DFT results

According to PBEsol on HSE06 geometries, Co<sub>Mg</sub> in rock-salt magnesium oxide (charge 0, spin 3/2, about D2h symmetry, nucleus: Mg with 6 O at 2.09 to 2.10 Å, 4.21 Å from the atom with the most spin, mean of 6 alike) (remark: a mean over unlike nuclei or directions; another electronic state than HSE06's) has a ²⁵Mg NQCC of -0.20 MHz and a net spin within the atom's Voronoi cell of 0.005 electrons.